Simulation summary

Q: What does SevenNet-0+D3(BJ) (machine-learned potential) give for orthorhombic BeZn2SeTe2 [Imm2, #44]?
A: The bulk modulus is 53 GPa.

Q: What does PET-OMat-S (machine-learned potential) give for trigonal HfZr3Pb2As2 [P-3m1, #164] (P-3m1 configuration, 17% heteroatomic pairs)?
A: The bulk modulus is 92 GPa.

Q: What does PET-OMAD-S (machine-learned potential) give for hexagonal SrCuGe [P6_3/mmc, #194]?
A: The bulk modulus is 55 GPa.

Task: estimate the SevenNet-0 (machine-learned potential) result for tetragonal Ru2CoNiAl4 [I-4m2, #119].
Answer: bulk modulus 174 GPa

Task: estimate the PBEsol result for tetragonal Sc2FeSn4Ge2 [I4/mmm, #139].
Answer: bulk modulus 82 GPa

Task: estimate the SevenNet-l3i5 (machine-learned potential) result for trigonal Hf4Ga2GeC [P-3m1, #164].
Answer: bulk modulus 119 GPa

Task: estimate the MACE-MPA-0 (machine-learned potential) result for monoclinic Cs4CdZnPb2 [C2/m, #12].
Answer: bulk modulus 10 GPa

Task: estimate the BEEF-vdW result for tetragonal AgIn3As2S2 [P-4m2, #115].
Answer: bulk modulus 45 GPa

Q: What does PET-OMat-S (machine-learned potential) give for tetragonal HfTiRuNi [P4mm, #99]?
A: The bulk modulus is 169 GPa.

Q: What does r2SCAN give for orthorhombic RuNi3Cu4 [Cmm2, #35]?
A: The bulk modulus is 190 GPa.

Task: estimate the SevenNet-0 (machine-learned potential) result for trigonal HgBe7S5Se3 [P3m1, #156].
Answer: bulk modulus 69 GPa

Task: estimate the r2SCAN result for rhombohedral Ta3Ru4Zn [R-3m, #166] (in the V3Ru4Zn lattice).
Answer: bulk modulus 442 GPa